Hf3As2 (space group C2/m)
functional: DFT-PBEsol
average distance between Hf and its 8 nearest neighbours: 2.879 Å